Simulation summary

According to optB88-vdW, Ag6Sn (R-3m) (remark: doubtful: it includes the strain energy of another functional's geometry) has an enthalpy of formation of 0.0 eV atom⁻¹.
At the SevenNet-0 (machine-learned potential) level, W2TiMoSe8 (Pmm2) (remark: doubtful: it includes the strain energy of another functional's geometry) shows an enthalpy of formation of -0.7 eV atom⁻¹.